Computed values

| formula | space group | case | method | remark | result |
|---|---|---|---|---|---|
| dissociative electron attachment to gas-phase BHI2 yielding BI2⁻ + H | - | - | ωB97M-V//ωB97X-D3(BJ) | not checked against measurements | 0 K thermochemical threshold energy 2.42 eV |
| Pd at the coincidence interface of Cu(111) with Ta-terminated trigonal Ta2N(0001) | - | one solute atom per 0.72 nm², matched at 13:9 surface cells, rotated by 13.9°, Ta2N strained by -1.2% and -1.2% | r²SCAN | this method missed its lab check; an idealized interface, with no sites tried inside the Ta2N; the conductor would break within itself first | solute-induced change in the work of separation per solute atom in the Rice-Wang model, solute on the Ta$_2$N side after fracture (negative = embrittling) -0.39 eV; solute effect on work of separation, ΔW$_{sep}$ per unit area, solute on the Ta$_2$N cleavage surface -0.09 J m⁻² |
| polar orthorhombic (Pca21) ZrO2 with Y on 12.5% of the cation sites and Mo on 6.25% of the cation sites | - | stress-free, one quasi-random Zr26Y4Mo2O64 cell, uniform polarization reversal through the tetragonal structure | r²SCAN | the same calculation in r2SCAN+rVV10 missed its lab check; probably an upper bound; real films switch at far lower fields | intrinsic coercive field from the maximum slope of the switching path, forward 7.8 MV/cm; theoretical intrinsic coercivity from the steepest slope of the polarization-reversal path, backward 9.6 MV/cm |
| an O vacancy in amorphous InGaZnO4 (cooled at 3 K/ps) | - | 168-atom sample no. 3 | r²SCAN | a learned potential made the glass; not checked against measurements | average energy across every O site after local relaxation only, relative to the most stable form found, +2 charge state 1.45 eV; site-to-site standard deviation of the energy across all O sites, charge state +2, local relaxation only 0.71 eV |
| one V atom on free-standing graphene with a single C vacancy | - | - | r2SCAN+rVV10 | this method missed its lab check | maximum binding energy over all sites, relative to the free atom (positive = bound) 7.03 eV; saddle-point energy for permeation relative to the free atom -3.87 eV; energy relative to bulk V at its deepest site -2.12 eV; energy change on moving one V atom from the bulk to the transition state for crossing the sheet 1.04 eV; lowest-energy-site energy with respect to an adatom on the pristine monolayer -5.95 eV; transition-state energy for passing through the sheet, relative to an adatom on the pristine sheet -2.79 eV |
| interstitial H near the interface of amorphous HfO2 on amorphous InGa3Zn2O8 | - | 0.6 Å into the amorphous InGa3Zn2O8 from interface 2, bonded to 1 O at charge +1, bonded to 1 Ga + 1 Hf at charge -1 | HSE | one site in one model; this method missed its lab check | 17O isotropic hyperfine interaction at the main spin-bearing atom, charge state 0 -45.3 MHz |
| gallium nitride | - | K-on-Ga substitution, ground-state configuration in each charge state | r²SCAN | not checked against measurements | lowest eigenvalue of the elastic dipole tensor in charge state -1, with the Fermi level at the VBM (positive for lattice expansion) 17.2 eV; second-largest principal value of the elastic dipole tensor P$_{ij}$ at q = -1 with the Fermi level at the valence band edge (positive sign for expansion) 17.4 eV; highest elastic dipole principal value for the defect with charge -1, Fermi level at the top of the valence band (expansion positive) 19.9 eV |
| CH2CNCH2 adsorbed on Al-terminated RuAl(100) | - | - | r2SCAN+rVV10//rev-vdW-DF2 | the same calculation in rev-vdW-DF2 missed its lab check | formation energy E$_f$ with respect to gaseous CH$_4$, NH$_3$ and H$_2$ 3.72 eV |
| third intermediate in the aqueous cleavage of the Si-N bond of Si(NH2)3-NHSiH3 (a cluster model of silicon nitride) by HF with HCl | - | 3 further explicit waters, etchant at 1 mol/L, its parts already together, associative path; at this point: adduct | B3LYP-D4/C-PCM | - | d(Si–N) for the bond to the leaving group 1.781 Å |
| glassy Si$_4$O$_5$N$_2$ | - | one H2O molecule, passing through a ring of 6 Si, 3 N and 3 O at one cell's bottleneck, centered 1.77 Å from the nearest atom of the glass before gas insertion, closest approach H to N 1.87 Å | r2SCAN on r2SCAN+rVV10 geometries | not checked against measurements; a learned potential made the glass; for the intact gas, which may also react with the glass | permeation barrier (highest point on the lowest-barrier path through the glass, relative to the free gas) 0.66 eV; diffusion activation energy E$_D$ (maximum along the most favourable pathway through the glass, measured from the most stable site) 1.05 eV |
| amorphous HfO$_2$ with 6.7 OH/nm² | - | (cyclopentadienyl)tris(dimethylamido)hafnium adsorbed on a full inhibitor layer of methanethiol (bound by MeSH + OH* → CH3S* + H2O; 3.3 per nm²), less one molecule per cell,, A = 1.19 nm² per cell | ωB97M-V//r2SCAN+rVV10 | not checked against measurements; one patch of a glass that a learned potential made | molecular adsorption energy, E(surface + molecule) − E(surface) − E(molecule) -1.40 eV |
| a shorted capacitor of tetragonal (P4mm) PbTiO3 (001) between SrO-ended SrRuO3(001) electrodes | - | 17 cation planes thick, ending in TiO2, at -3% biaxial strain, cubic perovskite SrRuO3 strained to fit the film, abrupt single-domain model, planes counted from the interface that the polarization points away from | r2SCAN+rVV10 | not checked against measurements | Fermi-level density of states of cation layer 13 0.0018 per eV per cation; Fermi-level density of states of cation layer 14 0.0032 per eV per cation; Fermi-level density of states of cation layer 15 0.39 per eV per cation; Fermi-level density of states of cation layer 16 0.0065 per eV per cation; Fermi-level density of states of cation layer 17 0.62 per eV per cation |
| oxygen vacancy near the a-HfO$_2$/a-InGaZn$_4$O$_7$ interface | - | 0.9 Å into the amorphous InGaZn4O7 from interface 2, total charge +2, reaction: H in the O vacancy + H on a nearby anion → the vacancy + H2 | HSE | one path at one site in one model; the H2 is bound to the site; an end point may not be fully relaxed; the end is hardly a minimum; more than one step, with one saddle converged; not checked against measurements | energy of the transition state relative to the final state 0.02 eV |
| reaction Ru(acac)2(CO)2* + O* → Ru(acac)(CO)2* + CH3C(O)2CHC(CH3)O* on Ru(0001) | - | acac: acetylacetonate | r2SCAN+rVV10//rev-vdW-DF2 | this method puts whole depositions too far uphill | Δ$_r$E for separately adsorbed species -0.44 eV |
| amorphous phase of In-Ga-Zn-O with 3:1:2 cation stoichiometry | - | Ga atom (bonded to 5 O at 1.87 to 2.07 Å), non-defective cell, melt-quench realization 4 | r2SCAN with semicore states | such values missed their lab check; a learned potential made the glass | ⁷¹Ga NMR quadrupolar coupling parameter C_Q -14.0 MHz |
| H substituting for O in amorphous Al$_2$O$_3$ sandwiched between Mo(110) electrodes | - | 0.9 Å from the outermost electrode layer at interface 1, site with 1 Al + 3 Mo nearest neighbours, areal density 8.9×10¹³ cm⁻² | LAK | one site in one model; the defect moves or rebonds away from this site; includes a wider rearrangement of the stack; another form of the defect shifts it differently; only its sign was checked against measurements | shift in electron barrier height (positive if the EWF increases) -0.11 eV |
| La$_7$Os$_4$C$_9$ | C2/m | relaxed using the r2SCAN functional, b the shortest axis and a the longest | r2SCAN + Boltzmann transport with a constant mean free path | this method missed its lab check | orientationally averaged weak-field ordinary Hall coefficient at 295 K 9.47 ×10⁻¹⁰ m³/C |
| hydroxylated β-Ga$_2$O$_3$(010) slab with terminal and bridging OH densities of 5.8 and 5.8 nm⁻², respectively, plus 0.7 adsorbed HCl per nm² | - | removal of one surface atom as H2O(g), surface area of 1.37 nm² per cell | rev-vdW-DF2//r2SCAN+rVV10 | not checked against measurements; an upper bound | ΔE$_{removal}$ at the most favorable site found, with any ligands drawn from the surface 0.83 eV |
| gas-phase reaction BCl2(OMe) → BCl(OMe) + Cl | - | - | a collision-limit estimate on ωB97M(2)//PBE0-D3(BJ) | not checked against measurements | log10 of the upper-bound first-order rate constant (s⁻¹) in the high-pressure limit at 200 °C -38.4; log10 of the upper-bound first-order rate constant (s⁻¹) in the high-pressure limit at 300 °C -28.7; log10 of the upper-bound first-order rate constant (s⁻¹) in the high-pressure limit at 400 °C -21.9 |
| amorphous Ga-Zn oxide (Ga:Zn = 1:5) | - | O atom (bonded to 4 Zn; 3.38 Å from the defect) at interstitial H (charge +1; as a hydroxyl; nearest metals Zn at 2.4 Å, Zn at 2.5 Å, Zn at 2.5 Å, Zn at 2.6 Å and Zn at 2.6 Å) | HSE06 on r2SCAN geometries | such values missed their lab check; a learned potential made the glass | ¹⁷O quadrupole coupling C_Q (eQV_zz/h) -1.99 MHz |
| decomposition of adsorbed Mo(C$_6$H$_6$)(CO) to adsorbed Mo(C$_6$H$_6$) and adsorbed CO on the Mo(110) surface | - | - | harmonic transition-state theory on RPBE//rev-vdW-DF2 | close to its periodic image, so may depend on the cell's size; an earlier saddle may be higher | 200 °C forward rate constant, log10(k/s⁻¹) 7.9; 300 °C forward rate constant, log10(k/s⁻¹) 8.9; 400 °C forward rate constant, log10(k/s⁻¹) 9.6 |
| a-SiO$_2$ with OSi(CH3)3 and OH surface densities of 2.1 and 2.1 nm⁻² | - | band of the antisymmetric Si-O stretch of O bonded to two Si (the 3rd highest in wavenumber of 3 such; one mode per cell), in-plane cell area of 1.5 nm² | r2SCAN+rVV10 | not checked against measurements; one small patch, and a learned potential made the glass | per-cell infrared absorption intensity for light polarized normal to the surface 43 km/mol |
| gas-phase reaction Mg(NH2)2 → Mg(NH2) + NH2 | - | - | ωB97M(2)//PBE0-D3(BJ) | not checked against measurements | reaction enthalpy for bond cleavage at 298 K 344.4 kJ mol⁻¹ |
| ditantalum silicide | I4/mcm | - | RPBE//rev-vdW-DF2 | not checked against measurements | harmonic ΔG of formation at 200 °C -0.529 eV per atom; harmonic ΔG of formation at 300 °C -0.524 eV per atom; harmonic ΔG of formation at 400 °C -0.520 eV per atom |